transition-state theory on ωB97M-V//r2SCAN+rVV10 gives the reaction RuO2(OH)(μ-O)* + H2 → RuHO2(μ-O)* + H2O on methylated amorphous SiO2 (a model of SiOCH), with 2.8 Si-CH3 and 1.4 OH per nm², carrying the product of C-H* + RuO4 → C-(RuO4·H)* (1.45 nm² periodic slab, gas held at 10 Pa) (remark: not checked against measurements; one patch of a glass that a learned potential made; the slab may have a lower form; with estimated vibrations) a lg(k/s⁻¹) for the reaction starting from the adsorbed state, 250 °C of -3.7. transition-state theory on ωB97M-V//r2SCAN+rVV10 predicts that the reaction N-H* + HfCl4 → N-HfCl3* + HCl at a full inhibitor layer of 1,2-ethanedithiol (bound by ethanedithiol + NH2* → C2H5S2* + NH3; 3.4 per nm²) on a-Si3N4 with 4.3 NH2/nm² and 4.3 NH/nm² (1.16 nm² periodic slab, gas held at 10 Pa) (remark: not checked against measurements; from a constrained structure, not a true saddle; its edge-sharing tetrahedra may be unusually reactive; one patch of a glass that a learned potential made; the reference layer relaxed to a lower form; the slab has a lower form; with estimated vibrations) has a lg(k/s⁻¹) for the reaction starting from the adsorbed state, 250 °C of -7.6.